Simulation summary

MACE-MPA-0 (machine-learned potential) predicts that Nb₃Au (Fm3̄m) has an energy of mixing from Nb and Au in the Im-3m structure of 72.82 meV/atom.